SCAN predicts that NbSiAs [P4/nmm] has a N(E) within ~0.4 eV of E<sub>F</sub> of 0.216 states/eV per atom.

DFT (LDA) gives CoPd2Ni5Si8 [Pm] a N(E) within ~0.4 eV of E<sub>F</sub> of 0.285 states/eV per atom.

DFT-PBEsol gives a neutral Ge-on-C antisite (site 2 of 2) in GeSi9C2 [Pm] (24-atom cell) a N(E) within ~0.4 eV of E<sub>F</sub> of 0.104 states/eV per atom.

r2SCAN+D4 predicts that neutral Li<sub>i</sub> in NaLiGa<sub>8</sub> [C2/m] (supercell of 30 atoms) has a N(E) within ~0.4 eV of E<sub>F</sub> of 0.176 states/eV per atom.

PBE+D3(BJ) predicts that P substituting for S (next to 3 Ta) in MoTaS2Se2 [P3m1] (1 in 8) has a N(E) within ~0.4 eV of E<sub>F</sub> of 0.364 states/eV per atom.

DFT (r2SCAN) predicts that P<sub>C</sub> in cubic antiperovskite MgCNi<sub>3</sub> (1 of 8 replaced) has a N(E) within ~0.4 eV of E<sub>F</sub> of 0.551 states/eV per atom.

DFT (r2SCAN) gives Co substituting for Ni in PtNiSi2 [Pmn21] (1 in 8) a N(E) within ~0.4 eV of E<sub>F</sub> of 0.270 states/eV per atom.

DFT (r2SCAN) gives HFeSe<sub>2</sub> [Pnnm] ((001) biaxial strain ε<sub>∥</sub> = +0.8%, ordered-cell indexing) (remark: doubtful: the average over energy may be far from the value at the Fermi level itself, and can even change the other way) a N(E) within ~0.4 eV of E<sub>F</sub> of 0.323 states/eV per atom and an electron spin polarization in an energy window around E<sub>F</sub> of -25.75 %.

DFT (LDA) gives a vanadium-for-Ti substitution in Ti<sub>2</sub>HfCN<sub>2</sub> [P-3m1] (1 of 8 replaced) a N(E) within ~0.4 eV of E<sub>F</sub> of 0.328 states/eV per atom.

DFT-PBE predicts that Mg<sub>Hg</sub> in PtHg<sub>4</sub> [Im-3m] (5% Mg-doped) has a N(E) within ~0.4 eV of E<sub>F</sub> of 0.205 states/eV per atom.

DFT (r2SCAN) predicts that Hf<sub>3</sub>TaNb<sub>2</sub>N<sub>6</sub> [P3m1] has a N(E) within ~0.4 eV of E<sub>F</sub> of 0.286 states/eV per atom.

DFT-PBEsol predicts that neutral V<sub>W</sub> in WTi<sub>3</sub>C<sub>4</sub> [R-3m] (supercell of 32 atoms) has a N(E) within ~0.4 eV of E<sub>F</sub> of 0.258 states/eV per atom.

DFT-PBE gives neutral V<sub>Mo</sub> (site 1 of 2) in MoN (molybdenum mononitride) [P6<sub>3</sub>/mmc] (supercell of 32 atoms) a N(E) within ~0.4 eV of E<sub>F</sub> of 0.410 states/eV per atom.

r2SCAN+rVV10+SOC gives neutral Al<sub>Ga</sub> in Nb<sub>6</sub>AlGa [Pm-3] (supercell of 32 atoms) a N(E) within ~0.4 eV of E<sub>F</sub> of 1.178 states/eV per atom.

r2SCAN+SOC gives neutral V<sub>Pt</sub> in PtPd<sub>2</sub> [P-3m1] (supercell of 24 atoms) (remark: doubtful) a N(E) within ~0.4 eV of E<sub>F</sub> of 1.394 states/eV per atom.

PW91 gives Mo<sub>V</sub> in Ti<sub>3</sub>V<sub>2</sub>Si<sub>3</sub> [P6<sub>3</sub>/mcm] (1 of 8 replaced) a N(E) within ~0.4 eV of E<sub>F</sub> of 0.675 states/eV per atom.